Computed values

cyclo[CH(O)CHCHCHCH]* → CHCHCHCHCHO* on Ni(111) by rev-vdW-DF2 => TS bond distance of the cleaving C–C bond 1.99 angstrom, abs(ν_imag) at the TS, rigid slab 277 cm⁻¹, net Bader charge of the adsorbate at the transition state -0.94 e, ZPE difference between transition state and initial state -0.11 eV
reaction YH2(OH)(g) + e⁻ → YH2⁻(g) + OH(g) by B2GP-PLYP-D3(BJ)//ωB97X-D3(BJ) (remark: not checked against measurements) => thermochemical threshold at 0 K 4.81 eV
gaseous BiH, name: bismuth monohydride by binary-encounter-Bethe (BEB) theory on Hartree-Fock orbitals with an ωB97M-V threshold (remark: not checked against measurements) => ionization rate constant Kiz for Maxwellian electrons at Te = 2 eV 8.9e-16 m³/s, ionization rate constant Kiz for Maxwellian electrons at Te = 3 eV 4.7e-15 m³/s, ionization rate constant Kiz for Maxwellian electrons at Te = 5 eV 2e-14 m³/s, ionization rate constant Kiz for Maxwellian electrons at Te = 10 eV 6.9e-14 m³/s
dissociative electron attachment to gas-phase ZrF3Cl yielding F⁻ and ZrF2Cl by B2GP-PLYP-D3(BJ)//ωB97X-D3(BJ) (remark: not checked against measurements) => thermochemical threshold at 0 K 3.28 eV
TiO2 (anatase, (101) surface, no adsorbates), ordered monolayer of the phosphonic acid C4H11O3P (R-PO(OH)2 → RPO3H* + H*, R = butyl, H* on a surface anion), areal density 3.45 nm⁻², 2-molecule supercell by rev-vdW-DF2 (remark: not checked against measurements) => grafting energy per molecule from the vapour onto the ungrafted surface (favourable when negative) -2.42 eV, areal reaction energy ΔE/A (uncoated surface and gas as reference, ΔE < 0 favorable) -8.3 eV/nm²
amorphous indium gallium oxide with an atomic In:Ga ratio of 1:1, O atom (bonded to 1 In and 2 Ga; 2.69 Å from the defect) at an O vacancy holding one H (charge -1; as H on metal; the missing O was bonded to 3 In and 1 Ga; nearest metals Ga at 1.7 Å, In at 1.8 Å, In at 2.5 Å, Ga at 3.6 Å and Ga at 3.7 Å) by r2SCAN meta-GGA (remark: such values missed their lab check; a learned potential made the glass; metals trap two of the electrons, and in HSE06 such forms are almost never as stable as charge +1) => ¹⁷O quadrupolar coupling constant C_Q 4.03 MHz, EFG asymmetry parameter η 0.27
cubic Y2O3 (space group Ia-3), Si on Y's site next to a vacancy of O, in its lowest form at each charge by HSE06 hybrid DFT (remark: an unsure charge correction; not checked against measurements) => relaxation volume ΔV_rel of the +3 charge state, Fermi energy at the valence band edge -8.6 Å³, trace of the relaxation volume tensor for q = +3, EF at the CBM 5.3 Å³
Cu(111) (clean surface), reaction SiH3(NiPr2) → C6H16NSi* + H* (by C-H scission; SiH3(NiPr2) = (diisopropylamino)silane), cell footprint 0.88 nm² by optB88-vdW//r2SCAN+rVV10 (remark: r2SCAN+rVV10 missed its lab check on barriers) => activation barrier from the adsorbed state 1.14 eV, TS energy relative to separated reactants 0.43 eV
supported Ti_4 cluster on bare MgO(100), most favorable stacked or standing-up configuration by r2SCAN+rVV10 => smallest Ti-Ti separation within the cluster 2.47 angstrom, shortest bond length to surface O 2.00 angstrom, cluster charge by Bader (QTAIM) partitioning 0.04 e, net spin magnetisation of the cluster by Hirshfeld partitioning 7.4 μ_B, adhesion energy from a single-point free-cluster reference at the supported geometry (positive if bound) 3.68 eV
RuAl(110) (clean surface), S atom (in F3S; bonded to 3 F, and to Ru of the surface) of reacted SF6 (split into F3S (on Ru), 2 × F (on Al and Ru) and F (on Al)), coverage = 1.00/nm2 by PBEsol ΔSCF on r2SCAN+rVV10 geometries (remark: its lab check passed, but had no case like this; other products may be lower) => S 2p3/2 core-level binding energy relative to EF (calibrated against one experimental peak) 166.89 eV
AlN(10-10) (clean surface), C atom (in C2H5S; bonded to 3 H and C) of reacted EtSH (split into C2H5S (on Al) and H (on N)), coverage = 1.08/nm2 by HSE06 ΔSCF on r2SCAN+rVV10 geometries (remark: not checked against measurements; other products may be lower) => C 1s XPS chemical shift from C bound to 3 H and one C in gas-phase CH3CH2SH -1.30 eV
Si, Zn_Si–In_Si pair, charge 0, spin 1/2, about Cs symmetry, nucleus: Si with 4 Si at 2.36 to 2.37 Å, 3.82 Å from the atom with the most spin, mean of 2 alike by r2SCAN on HSE06 geometries (remark: the cell is far too small for this state) => N↑ − N↓ in the atom's Voronoi cell 0.015 electrons
polar orthorhombic (Pca21) Hf0.5Zr0.5O2 with Y on 12.5% of the cation sites and Ta on 12.5% of the cation sites, stress-free, one quasi-random Hf12Zr12Y4Ta4O64 cell, uniform polarization reversal with the polar and spacer layers swapping roles by r2SCAN meta-GGA (remark: not checked against measurements; another path to the same state is lower) => energy barrier to polarisation reversal, ΔEb 44.0 meV per formula unit
a-In–Ga–Zn–O with cation ratio In:Ga:Zn = 1:1:4, O atom (bonded to 2 In and 2 Zn; 2.72 Å from the defect) at an O vacancy holding two H (charge +2; as one H on metal and a hydroxyl; the missing O was bonded to 1 In and 3 Zn; nearest metals Zn at 1.9 Å, Zn at 2.0 Å, Zn at 2.4 Å, In at 2.6 Å and Ga at 3.1 Å) by r2SCAN meta-GGA (remark: not checked against measurements; a learned potential made the glass; without the cell's charged background, about 0.2 eV higher per unit of positive charge; with the core hole its sign may differ) => initial-state O 1s core-level binding energy shift relative to the O average in the defect-free film 0.54 eV, initial-state chemical shift of the O 1s XPS binding energy from the same atom's defect-free value 0.58 eV
amorphous gallium zinc oxide with an atomic Ga:Zn ratio of 1:2, Zn atom (bonded to 4 O at 1.92 to 2.10 Å), melt-quench model no. 2, without defects by r2SCAN meta-GGA (remark: such values missed their lab check; a learned potential made the glass) => ⁶⁷Zn quadrupole coupling constant (C_Q) 17.5 MHz, EFG asymmetry parameter η 0.43
elementary step CH2CHO* + * → CH2CO* + H* on Ru(0001) by harmonic transition-state theory on RPBE//rev-vdW-DF2 => log10 k_fwd (s⁻¹) at 200 °C 12.6, log10 k_fwd (s⁻¹) at 300 °C 12.8, log10 k_fwd (s⁻¹) at 400 °C 12.9, log10 of the reverse rate constant in s⁻¹ at 300 °C, per site at unit coverages 8.7
wurtzite AlN with B on 4.17% of the cation sites, (0001) film at +1% biaxial strain, one quasi-random Al46B2N48 cell by r2SCAN meta-GGA (remark: the same calculation in r2SCAN+rVV10 missed its lab check) => electromechanical coupling coefficient k_t² 8.0 %
the reaction SiH3OC(CH3)(CHC(CH3)(O))* → SiH2OC(CH3)(CHC(CH3)(O))* + H* on Si-terminated CoSi2(111) by harmonic transition-state theory on r2SCAN+rVV10//rev-vdW-DF2 (remark: the same calculation in rev-vdW-DF2 missed its lab check on barriers; the saddle is mainly another motion than the bond's breaking) => log10 of the reverse rate constant in s⁻¹ at 300 °C, per site at unit coverages -1.7, log₁₀ of the surface reaction probability per collision from the gas phase at 300 °C 0.0
elementary step WBr2* + * → WBr* + Br* on tetragonal WSi2(112) with Si termination by harmonic transition-state theory on rev-vdW-DF2 (remark: this method missed its lab check on barriers) => log10 k_fwd (s⁻¹) at 200 °C 8.4, log10 k_fwd (s⁻¹) at 300 °C 9.1, log10 k_fwd (s⁻¹) at 400 °C 9.6, log10 of the reverse rate constant in s⁻¹ at 300 °C, per site at unit coverages 6.4
otherwise H-terminated 4H-SiC(000-1), reaction C2H2(g) → C2H2* (addition to dangling bonds; one C atom bonds to the bare site) at a bare C atom, next to an H-covered C atom, in-plane cell area 0.98 nm² by HSE06-D3(BJ)//r2SCAN+rVV10 with a ωB97M-V cluster correction (remark: not checked against measurements) => binding energy before reaction (negative if bound) -0.25 eV, reaction energy from separated reactants to product -1.27 eV
methylated amorphous SiO2 with 2.8 × 10¹⁴ Si-CH3/cm² and 1.4 × 10¹⁴ OH/cm² (SiOCH model), reaction [C4H10O3Si]H* + Ru(EtCp)2 → [C4H10O3Si]Ru(EtCp)* + EtCpH (Ru(EtCp)2 = bis(ethylcyclopentadienyl)ruthenium) at a full inhibitor layer of butyltrihydroxysilane (bound by Si(nBu)(OH)3 → SiC4H11O3* + H*; 2.8 per nm²), at a gas pressure of 10 Pa, in a 1.45 nm² simulation cell by transition-state theory on ωB97M-V//r2SCAN+rVV10 (remark: not checked against measurements; one patch of a glass that a learned potential made; the slab may have a lower form; with estimated vibrations) => Arrhenius activation energy for reaction from the adsorbed state (250 °C) 2.60 eV, log10 of the forward rate constant from the adsorbed state (s⁻¹) at 250 °C -11.9, log10 of the rate constant of the reverse reaction in s⁻¹ at 250 °C 4.4, Arrhenius activation energy of the gaseous product's desorption step, 250 °C 1.26 eV, log10 of the desorption rate constant of the gaseous product in s⁻¹ at 250 °C 7.1, log10 of the probability of reaction per gas-surface collision at 250 °C -22.5
the aqueous oxidation of the Si-P bond of SiH2(OH)-PH2 (a cluster model of phosphorus-doped silicon) by H2O2, 3 further explicit waters, etchant at 1 mol/L, multistep oxidation by r2SCAN-D4/SMD//B3LYP-D4 (remark: this method missed its lab check; the change with temperature is unreliable; leaves out a competing branch in which the oxidant splits) => log10 of the reaction rate per bond in 1/s from the Eyring equation at 80 °C with 1 M etchant 1.1
amorphous In-Ga-Zn oxide (In:Ga:Zn = 2:1:1), O atom (bonded to 2 In and 1 Zn; 3.77 Å from the defect) at interstitial H (charge -1; as a hydroxyl; nearest metals Zn at 2.3 Å, In at 2.6 Å, In at 2.7 Å, In at 3.0 Å and In at 3.0 Å) by r2SCAN meta-GGA (remark: not checked against measurements; a learned potential made the glass; it may ionize in a larger cell; metals trap two of the electrons, and in HSE06 such forms are almost never as stable as charge +1; without the cell's charged background, about 0.2 eV higher per unit of positive charge; with the core hole its sign may differ) => initial-state O 1s core-level binding energy shift relative to the O average in the defect-free film -0.39 eV, initial-state chemical shift of the O 1s XPS binding energy from the same atom's defect-free value -0.06 eV
hydroxylated α-Al2O3(0001) (15.3 bridging OH/nm²), band of the O-H stretch of OH bonded to two Al (the lower in wavenumber of 2 such; 2 modes per cell) at the reacting site before the step O-H* + Hf(MeCp)2Me(OMe) → O-Hf(MeCp)2(OMe)* + CH4, cell covering 1.4 square nanometres by r2SCAN+rVV10 => mean internuclear distance r of the bonds taking part in the stretch 0.961 angstrom, Cartesian interatomic force constant along the bond 49.2 eV/Å²